Calculated properties

rev-vdW-DF2 gives the transition state for O diffusion into Si-terminated NbSi₂(10-12) (O loading 9.8 atoms/nm² (10 per cell), one atom—the most weakly bound—between its preferred sites ≤ 2.15 Å and 2.15–4.3 Å deep, rest of the layer on the surface) (remark: the layer reconstructs the surface, and other reconstructions may be lower) a lower of the two O vibrational frequencies perpendicular to the path (host atoms fixed) of 250 cm⁻¹ and a higher of the two O vibrational frequencies perpendicular to the path (host atoms fixed) of 688 cm⁻¹.
rev-vdW-DF2 gives the transition state for diffusion of O into the Si/Ti-terminated C54-TiSi2(131) surface (axes a < b < c, the most weakly bound atom of an adsorbed layer of 9.5 O atoms/nm² (7 per cell), with the others left on the surface, between its most stable site up to 2.15 Å deep and that 2.15 to 4.3 Å deep) a lower of the two O vibrational frequencies perpendicular to the path (host atoms fixed) of 370 cm⁻¹ and a higher of the two O vibrational frequencies perpendicular to the path (host atoms fixed) of 685 cm⁻¹.
rev-vdW-DF2 predicts that subsurface interstitial O under the Al-terminated γ-TiAl(110) surface (indices of the four-atom cell, the most weakly bound atom of an adsorbed layer of 10.2 O atoms/nm² (7 per cell), with the others left on the surface, most stable site up to 2.15 Å deep) (remark: metastable, as a structure with another adatom moved lies lower) has an O vibrational frequency (lowest of three modes, frozen lattice) of 277 cm⁻¹, a wavenumber ν̃ of the second highest of three localised oxygen vibrations in a static lattice of 406 cm⁻¹ and a largest of the three oxygen vibration frequencies in the rigid-lattice approximation of 575 cm⁻¹.
rev-vdW-DF2 predicts that the saddle-point geometry for O migrating into the ferromagnetic Co(0001) surface (O loading 4.2 atoms/nm² (2 per cell), one atom—the most weakly bound—between its preferred sites ≤ 2.15 Å and 2.15–4.3 Å deep, rest of the layer on the surface) has a lower of the two O vibrational frequencies perpendicular to the path (host atoms fixed) of 662 cm⁻¹ and a higher of the two O vibrational frequencies perpendicular to the path (host atoms fixed) of 668 cm⁻¹.
r²SCAN gives one oxygen atom introduced into the amorphous TaB₂ structure (in one cell, at the highest saddle of the easiest endless path, with nearby atoms B 1.40, Ta 1.99, Ta 2.03 Å away) (remark: a learned potential made the glass; no mode is imaginary here, as the unstable one also moves the host) an O vibrational frequency (frozen host, lowest of three modes) of 56 cm⁻¹, a frozen-host O vibrational frequency ν2 (second of three in ascending order) of 636 cm⁻¹ and a highest of the three local vibrational mode (LVM) frequencies of O in the frozen host of 771 cm⁻¹.
rev-vdW-DF2 predicts that subsurface O (interstitial) at stepped Ir(211) (4 O* per cell, areal density 5.5 nm⁻², weakest-binding one moved to its minimum-energy site in the first 2.15 Å under the surface, other O* staying adsorbed) has an O vibrational frequency (lowest of three modes, frozen lattice) of 508 cm⁻¹, a wavenumber ν̃ of the second highest of three localised oxygen vibrations in a static lattice of 567 cm⁻¹ and a largest of the three oxygen vibration frequencies in the rigid-lattice approximation of 619 cm⁻¹.
rev-vdW-DF2 predicts that O absorbed interstitially just under the (0001) surface of Ru (adsorbate density 15.7 O nm⁻² (9/cell), lowest-energy position of the weakest-bound atom for depths from 2.15 to 4.3 Å, remaining adsorbates on the surface) has an O vibrational frequency (lowest of three modes, frozen lattice) of 600 cm⁻¹, a wavenumber ν̃ of the second highest of three localised oxygen vibrations in a static lattice of 616 cm⁻¹ and a largest of the three oxygen vibration frequencies in the rigid-lattice approximation of 732 cm⁻¹.